With WC, we obtain for W2IrPt (P4/mmm) a density of states within about 0.2 eV of the Fermi level of 0.579 states/eV per atom and a mean Fermi velocity of 4.804 10⁵ m/s.

Calculations on MoPdNi4 (F-43m) with r2SCAN+rVV10 yield a density of states within about 0.2 eV of the Fermi level of 0.870 states/eV per atom.

With OFR2, we obtain for ZrPtAg (I4mm) a density of states within about 0.2 eV of the Fermi level of 0.391 states/eV per atom and a mean Fermi velocity of 5.218 10⁵ m/s.

With rVV10, we obtain for Hf3Se4Te2 (P3m1) a density of states within about 0.2 eV of the Fermi level of 0.208 states/eV per atom, a shear modulus (Hill average) of 20.60 GPa, a Young's modulus (Hill average) of 50.95 GPa, an elastic constant C11 of 90.81 GPa, an elastic constant C12 of 18.43 GPa and an elastic constant C13 of 12.44 GPa.

Calculations on SrRuIrSe6 (P312) with r²SCAN yield a density of states within about 0.2 eV of the Fermi level of 0.546 states/eV per atom.

Calculations on ordered Ir3Si0.5Ge0.5 (I-42m) (uniaxial ε_[001] = +2.25%, ε_⊥ = 0) with HSE yield a density of states within about 0.2 eV of the Fermi level of 0.441 states/eV per atom, an energy relative to the unstrained cell of 11.80 meV/atom and a uniaxial stress, positive in tension of 11.76 GPa.

Calculations on CdLaAuGa (F-43m) with r²SCAN yield a density of states within about 0.2 eV of the Fermi level of 0.383 states/eV per atom.

Calculations on MnFe2Co3 (P4/mmm) with HISS yield a density of states within about 0.2 eV of the Fermi level of 0.202 states/eV per atom, a spin polarisation near the Fermi level of -5.95 %, a shear modulus (Hill average) of 124.3 GPa, a Young's modulus (Hill average) of 286.6 GPa, an elastic constant C11 of 267.7 GPa and an elastic constant C12 of 79.70 GPa.

With AM05+SOC, we obtain for Ga3AlN3P (P3m1) a density of states within about 0.2 eV of the Fermi level of 0.053 states/eV per atom.

With HSE, we obtain for Ru2PtNi (Cmmm) ((100) in-plane biaxial strain of +2.4%, no out-of-plane cell relaxation) a density of states within about 0.2 eV of the Fermi level of 0.951 states/eV per atom, a mean Fermi velocity of 5.183 10⁵ m/s, an energy relative to the unstrained cell of 30.26 meV/atom and a mean in-plane stress, positive in tension of 14.16 GPa.

With WC, we obtain for W2IrRh (Cmmm) a density of states within about 0.2 eV of the Fermi level of 0.493 states/eV per atom and a mean Fermi velocity of 6.649 10⁵ m/s.

Calculations on AuAg3 (I4/mmm) (-1% (001) biaxial strain) with r²SCAN yield a density of states within about 0.2 eV of the Fermi level of 0.250 states/eV per atom, a mean Fermi velocity of 13.41 10⁵ m/s, an energy relative to the unstrained cell of 1.187 meV/atom and a mean in-plane stress, positive in tension of -1.060 GPa.